formula & symmetry & system & theory & remark & result \\
\hline
α-quartz SiO2 & P3221 & F on O's site next to a vacancy of Si, charge 0, spin 1/2, about C1 symmetry, nucleus: O with 1 O at 1.45 Å and 1 Si at 1.69 Å, 2.81 Å from the atom with the most spin & hybrid DFT (HSE06) & - & net p spin on the atom (in its PAW sphere) 0.009 electrons \\
non-crystalline InGaZnO4 & - & O atom (bonded to 1 In and 3 Zn; 3.37 Å from the defect) at an O vacancy (charge 0; the missing O was bonded to 1 In, 1 Ga and 2 Zn; nearest metals Ga at 1.5 Å, Zn at 1.7 Å, In at 2.3 Å, Zn at 2.6 Å and Zn at 3.3 Å) & HSE06 on r2SCAN geometries & such values missed their lab check; a learned potential made the glass; the sign means little, as η is near 1 & quadrupole coupling C_Q of ¹⁷O -2.01 MHz \\
gaseous FeCpH(CO)2⁺ & - & doublet, cation of: dicarbonyl(cyclopentadienyl)hydridoiron & ωB97M-V//ωB97X-D3(BJ) & - & electronic energy of the quartet relative to the doublet 0.16 eV \\
gas-phase ion-pair formation e⁻ + Ag(CNMe) → Ag⁺ + CNMe⁻ (as loosely held pieces) + e⁻ & - & CNMe: methyl isocyanide & r2SCAN-D4//ωB97X-D3(BJ) & not checked against measurements & thermochemical threshold energy at 0 K 8.35 eV \\
Si(nPr)Cl3 adsorbed on bare Ru(0001) & - & molecular adsorption, coverage 0.99 nm⁻² & r2SCAN+rVV10 & this method missed its lab check; at best metastable, as a reacted form is lower in r2SCAN+rVV10 & adsorption energy (negative if bound) -1.11 eV \\
the aqueous equilibrium [Ag(H2O)5]⁺ + CN⁻ ⇌ [Ag(CN)(H2O)2] + 3 H2O & - & ligand, in any protonation state: cyanide & DLPNO-CCSD(T)/CBS//B3LYP-D4 plus ωB97M-V/SMD solvation with no outer waters & the same calculation in ωB97M-V/SMD missed its lab check; the method's mean absolute error on like measurements is 9.5 log units; a structure keeps a stray imaginary mode & log10 of the binding constant at 25 °C 21.6 \\
a-Al2O3 with OH coverage of 7.2 nm⁻² & - & Cl atom (in C2H6ClSi; bonded to Si) of reacted SiMe2Cl2 (split into C2H6ClSi (on O) and Cl (with no bond to the surface)), 0.90 nm⁻² coverage & r2SCAN ΔSCF on r2SCAN+rVV10 geometries & its lab check passed, but had no case like this; one small patch, and a learned potential made the glass; the surface is metastable, as it has a lower form; other products may be lower & core-level Cl 2p3/2 binding energy (from the vacuum level of the adsorbate-free surface, calibrated to one measured line) 204.94 eV \\
AlN(0001) with every outermost Al atom capped, 75% by NH2 and 25% by NH3 & - & reaction Ru(tmm)(CO)3 → Ru(tmm)(CO)2* + CO (Ru(tmm)(CO)3 = tricarbonyl(trimethylenemethane)ruthenium), lateral cell area: 1.00 nm² & ωB97M-V//r2SCAN+rVV10 & r2SCAN+rVV10 missed its lab check on barriers; the polar slab has an unscreened field; the saddle may be that of another motion & activation barrier (from the adsorbed state) 2.05 eV; transition-state energy (relative to the separated reactants) 1.50 eV \\
porous organosilica glass (SiCOH) with Me/Si = 2/3 (simulation cell: Si27C18O45H54) & - & one Kr atom, at one supercell's bottleneck, with a closest Kr–H contact of 2.87 Å and its centre 2.64 Å from the nearest atom of the empty host & transition-state theory on r2SCAN+rVV10 & not checked against measurements; the glass is a bond-switching model; a lower path may be missing; the top is approximate, as no saddle converged; uncertain by an order of magnitude or more; a real film may be far more permeable & log10 of the permeability in mol/(m s Pa) (that cell's, dilute gas, 25 °C) -11.8; log10 of the permeability in mol/(m s Pa) (that cell's, dilute gas, 200 °C) -12.5; log10 of the permeability in mol/(m s Pa) (that cell's, dilute gas, 400 °C) -12.7 \\
SiO2 on 3C-SiC(001) & - & mean line of the regular Si atoms inside the amorphous SiO2 in a stack & HSE06 ΔSCF & one small model of the interface; includes this model's interface dipole & core-level Si 2p binding energy (from the valence band maximum of 3C-SiC, calibrated to one measured line) 101.64 eV \\
dimerized Si(100) (2×1) with a monolayer of H, one on each dimer atom & - & C atom (in C6H19AlN3; bonded to 3 H and N; C-N 1.45 Å; one of 4 alike) of reacted Al(NMe2)3 (turned into C6H19AlN3 (with H from the slab, on Si)), 0.85 nm⁻² coverage & HSE06 ΔSCF on r2SCAN+rVV10 geometries & not checked against measurements; other products may be lower & core-level C 1s binding-energy shift (relative to C bonded to 3 H and N in gaseous Al(NMe2)3) -0.88 eV \\
hydroxylated monoclinic ZrO2(-111) surface (4.5 bridging OH/nm²) & - & Ru atom (bonded to 4 O, and to 2 O of the surface) of intact adsorbed RuO4, 0.75 nm⁻² coverage & r2SCAN ΔSCF on r2SCAN+rVV10 geometries & its lab check passed, but had no case like this; its calibration, in a metal, may not carry over; a bond of the surface opens; less sure, as electrons probably drifted into a level that the hole pulls down; functionals disagree widely; less sure for a transition metal in a compound & core-level Ru 3d5/2 binding energy (from the vacuum level of the adsorbate-free surface, calibrated to one measured line) 291.98 eV \\